Computed values

HSE06 + SOC predicts that holes in LaAlO₃ (lanthanum aluminum oxide) (I4/mcm) has a thermoelectric power at 900 K and a carrier density of 1e+18 cm⁻³ of 875 μV K⁻¹, a thermoelectric power at 900 K and a carrier density of 1e+19 cm⁻³ of 677 μV K⁻¹, a thermoelectric power at 900 K and a carrier density of 1e+20 cm⁻³ of 479 μV K⁻¹ and a thermoelectric power at 900 K and a carrier density of 1e+21 cm⁻³ of 284 μV K⁻¹.

HSE06 + SOC predicts that holes in Mg₂CdTe₃ (magnesium cadmium telluride) (Cc) has a thermoelectric power at 900 K and a carrier density of 1e+18 cm⁻³ of 668 μV K⁻¹, a thermoelectric power at 900 K and a carrier density of 1e+19 cm⁻³ of 470 μV K⁻¹, a thermoelectric power at 900 K and a carrier density of 1e+20 cm⁻³ of 276 μV K⁻¹ and a thermoelectric power at 900 K and a carrier density of 1e+21 cm⁻³ of 105 μV K⁻¹.